First-principles data

Compound & Symmetry & Functional & Calculated band gap [eV] \\
\hline
rhombohedral TaGe2Sb & R3m & revPBE & 0.00 \\
rhombohedral SnPbPSb & R3m & RPBE+D3 & 0.65 \\